Formula; Space group; System; Functional; Remark; E_f [eV]
trigonal Pb₂Sn₄S₃Se₃; P3m1; neutral missing S atom (site 2 of 3), 36-atom cell, from the pure elements; r²SCAN; doubtful: it includes the strain energy of another functional's geometry; 2.1
cubic Hg₂Zn₂OF₆; Fd3̄m; neutral O self-interstitial, 44-atom cell, from the pure elements; PBEsol; -; 0.7
tetragonal PtNiAl₂; I4̄m2; neutral missing Pt atom, 36-atom cell, from the pure elements; PBEsol; -; 2.5
Zr4AlC2Sb; P-6m2; neutral Sb vacancy, 32-atom cell, from the pure elements; rev-vdW-DF2; doubtful: it includes the strain energy of another functional's geometry; 2.1
Y2IrNi; Fm-3m; neutral Y vacancy, 32-atom cell, from the pure elements; PET-OMat-S (machine-learned potential); -; 3.1
MoPd4; R-3m; neutral Mo vacancy, 35-atom cell, Pd-rich; r²SCAN; -; 1.0
orthorhombic Zn₄SeTe₃; Pmm2; neutral missing Te atom (site 1 of 2), 32-atom cell, from the pure elements; r²SCAN; -; 3.4
orthorhombic Ir₃Rh₅; Pmm2; neutral missing Ir atom (site 1 of 2), 32-atom cell, Rh-rich; r²SCAN; -; 1.9
Cd4S3Se; Pm; neutral Cd interstitial, 32-atom cell, from the pure elements; SevenNet-0 (machine-learned potential); -; 1.2
TaRhNi2; Amm2; neutral Ni vacancy (site 1 of 3), 32-atom cell, from the pure elements; N12; doubtful: it includes the strain energy of another functional's geometry; 2.3
tetragonal WRhPt₁₄; P4/mmm; neutral missing Pt atom (site 2 of 5), 32-atom cell, from the pure elements; rMS-RPBEl; doubtful: it includes the strain energy of another functional's geometry; 1.0
monoclinic In₈PAs₆Sb; Cm; neutral missing As atom (site 2 of 6), 32-atom cell, from the pure elements; LDA; doubtful: it includes the strain energy of another functional's geometry; 2.5
trigonal Co₇Ni₂; P3̄1m; neutral Ni antisite on the Co site (next to 6 Co and 6 Ni), 27-atom cell, Ni-rich; HSE06; doubtful: it includes the strain energy of another functional's geometry; -0.2
cubic SrAuBi; F4̄3m; neutral missing Sr atom, 24-atom cell, from the pure elements; PBEsol; -; 3.1
tetragonal Ba₇Bi₃O₂; I4/mmm; neutral missing Ba atom (site 2 of 3), 24-atom cell, from the pure elements; HSE06; doubtful: it includes the strain energy of another functional's geometry; 1.1
triclinic In₆AlPSb₆; P1; neutral missing In atom (site 2 of 6), 28-atom cell, from the pure elements; LDA; doubtful: it includes the strain energy of another functional's geometry; 2.9
cubic MgGa₁₂; Im3̄; neutral H interstitial, 26-atom cell, Mg-rich; PBEsol; -; 0.7
orthorhombic MnFe₅CoNi; Immm; neutral missing Ni atom, 32-atom cell, from the pure elements; PET-OMat-S (machine-learned potential); -; 1.6
monoclinic MgHgZn₃Te₅; Cm; neutral Mg antisite on the Zn site (site 2 of 3), 30-atom cell, from the pure elements; r²SCAN; -; -1.0
SrAgVO4; P21/m; neutral Sr vacancy, 28-atom cell, from the pure elements; HSE06; doubtful: it includes the strain energy of another functional's geometry; 8.9
HfTa2MoC4; I-4m2; neutral Mo vacancy, 32-atom cell, from the pure elements; LDA; doubtful: it includes the strain energy of another functional's geometry; 3.7
In2PAs; Pmm2; neutral In vacancy (site 3 of 5), 32-atom cell, from the pure elements; AM05; doubtful: it includes the strain energy of another functional's geometry; 3.4
tetragonal TaRhCoZn; I4̄m2; neutral missing Ta atom, 32-atom cell, from the pure elements; r²SCAN; -; 3.4
tetragonal MgIn₅Se₈; I4̄m2; neutral missing In atom (4-fold site), 28-atom cell, from the pure elements; PET-MAD-S 1.6 (machine-learned potential); -; 1.0